Computed values

| Formula | Symmetry | System | Functional | Remark | Volume per atom [Å³ per atom] |
|---|---|---|---|---|---|
| tetragonal Al4Co5NiTi2 | I4/mmm | +1.5% [001] uniaxial strain | HISS | doubtful: the cells may differ in a second way, such as a distortion that only some of them made, so their differences needn't come from the stated change | 12 |